First-principles data

* AuInBi (P63mc): DFT (r2SCAN) (remark: without LO-TO splitting) highest phonon wavenumber at q = 0 (without LO–TO splitting) 122 cm^-1
* Ga7P4As2Sb (Cm), neutral Ga vacancy (V_Ga) (site 7 of 7), supercell size: 42 atoms: r2SCAN+rVV10 (remark: doubtful: the moment doesn't fit the electron count, so bands are partly filled on this k-mesh) net spin magnetic moment per cell 1.625 μB, largest local spin magnetic moment μ_spin 0.259 μB
* La2Ni4P3 (I-4m2), neutral La vacancy (V_La), supercell size: 36 atoms: DFT (r2SCAN) D(E) averaged from about 0.4 eV below to about 0.4 eV above E_F 0.518 states/eV per atom
* ordered VMoGe1.5Si2.5 (Amm2): DFT (LDA) D(E) averaged from about 0.4 eV below to about 0.4 eV above E_F 0.359 states/eV per atom
* Sc2CF2 (P-3m1), sheet, 2 layers: HSE12s IP 5.3 eV
* Mg5LaY2 (I4/mmm), (100) facet, slab thickness = 5.3 Å: hybrid DFT (HSE06) calculated band-gap energy 0.0 eV
* CoSeBr (C2/m), isolated sheet, number of layers: 1: rVV10 electron effective mass m* 0.53 mₑ
* TiMoSi (Pnma): DFT (PBEsol) D(E) averaged from about 0.4 eV below to about 0.4 eV above E_F 0.521 states/eV per atom
* HfCo8 (I4/mmm), Ir substituting for Co (next to 10 Co and 2 Hf), 1 in 24: DFT (PBEsol) unit-cell edge length a 7.602 Å, unit-cell edge length c 3.595 Å, doped-site bond distance d_avg, averaged over the 12 nearest neighbours 2.583 Å, lattice volume change on a per-atom basis 1.538 %
* ZnPbF6 (R-3), (10-10) facet, slab thickness = 7.6 Å: HISS+SOC calculated E_g^dir 3.354 eV
* ordered Ba0.5Ca0.5AuAs (P-3m1), (11-20) facet, slab thickness = 4.5 Å: DFT (PBEsol) IP 3.6 eV
* CaYRh2 (P4/mmm), neutral Ca vacancy, 32-atom cell: DFT (r2SCAN) D(E) averaged from about 0.4 eV below to about 0.4 eV above E_F 0.459 states/eV per atom